First-principles data

a-In–Ga–Zn–O with cation ratio In:Ga:Zn = 1:3:6, O atom (bonded to 1 In and 3 Zn; 2.79 Å from the defect) at an O vacancy with one H 4.0 Å away (charge -1; as H on metal; the missing O was bonded to 2 Ga and 2 Zn; the metals nearest to the vacant site are Ga at 1.3 Å, Zn at 1.8 Å, Zn at 2.0 Å, Zn at 3.1 Å and Ga at 3.6 Å) by r²SCAN (remark: not checked against measurements; a learned potential made the glass; metals trap two of the electrons, and in HSE06 such forms are almost never as stable as charge +1; includes a lasting rearrangement of the glass; without the cell's charged background, about 0.2 eV higher per unit of positive charge; with the core hole its sign may differ) -> O 1s XPS binding energy shift (initial-state approximation) referenced to the mean of all O sites in the defect-free film -0.42 eV, O 1s BE shift (initial state only, same atom, defective minus pristine) -0.20 eV
self-trapped holes (a peroxide at charge +2) in amorphous Ga-Zn oxide (Ga:Zn = 1:5), averaged over VBM sites by r²SCAN (remark: a learned potential made the glass; not checked against measurements, and a related check on crystals missed) -> (2+/0) level relative to the valence band maximum -0.23 eV
monoclinic ZrO2 [P21/c], As on Zr's site, net spin 1 μB at charge 0 and 0 μB at charge -1 by HSE (remark: one charge is never the lowest (negative U); the host also self-traps holes; such values missed their lab check) -> photoluminescence linewidth at 0 K for recombination of a valence-band hole with the defect in charge state -1 0.47 eV
adsorbate-free (111) surface of CoSi2 with Si/Co/Si as its top three atomic layers, Cl atom (bonded to Mo) of intact adsorbed MoOCl4, adsorbed at an areal density of 0.91/nm² by RPBE ΔSCF on r²SCAN+rVV10 geometries (remark: not checked against measurements; partly dissociated, with a bond stretched by over 18%; at best metastable, as a reacted form is lower; a charge-transfer final state, so the main line may lie higher) -> ΔBE(Cl 2p3/2) vs. Cl bonded to Mo in MoOCl4(g) (adsorbate-free surface work function Φ added) -2.96 eV